First-principles data

crystal; space group; case; method; formation energy [eV per atom]
hexagonal Mn4MoN5; P63/mmc; -; r2SCAN; -0.60
trigonal NaYBi2MgI12; P312; -; r2SCAN; -1.03
hexagonal ThPt3Be2; P6/mmm; -; PBEsol; -0.94
Ca7Zn8NiO16; Pmn21; no spin; r²SCANh; -2.24